## orthorhombic Au2In(100) surface [Cmc21, #36], 8.8 Å thick
r2SCAN-L results
remark: doubtful: the cells may differ in a second way, such as a distortion that only some of them made, so their differences needn't come from the stated change
work function: 4.29 eV